Simulation summary

Within PBE0-D3(BJ)//ωB97X-D3(BJ), the reactant-side complex (gas-phase insertion, Ta(CH₃)₃Cl₂ + SiF₂ → Ta(SiF₂CH₃)(CH₃)₂Cl₂) (singlet state) (remark: not checked against measurements) is found to have a H_rel (298 K, separated reactants as zero) of -17.7 kJ/mol. the reactant complex of the gas-phase ligand exchange AlHF2 + AlH3 → AlH2F + AlH2F (singlet state) was studied in ωB97M-V//ωB97X-D3(BJ) (remark: not checked against measurements), where its H_rel (298 K, separated reactants as zero) equals -114.5 kJ/mol. Within PW6B95-D3(BJ)//ωB97X-D3(BJ), the reactant complex of the gas-phase reaction Hf(CH3O)(MeCp)2(CH3) + B(OH)(OSiH3)2 → Hf(OB(OSiH3)2)(CH3O)(MeCp)2 + CH4 (singlet; second reactant: a molecular model of boron's hydroxyl; surface modeled: silica) (remark: not checked against measurements) is found to have a H_rel (298 K, separated reactants as zero) of -72.8 kJ/mol. Within r2SCAN-D4//ωB97X-D3(BJ), the reactant complex of the gas-phase protolysis Ti(CH₃CH(CH₃)O)4 + HCOOH → Ti(CH₃CH(CH₃)O)3(HCOO) + CH₃CH(CH₃)OH (singlet state) (remark: not checked against measurements) is found to have a H_rel (298 K, separated reactants as zero) of -74.2 kJ/mol.